DFT results

Calculations on La2SbO5 [P21] with r²SCAN+rVV10 yield a magnetization M of 0.00 Bohr magnetons per atom.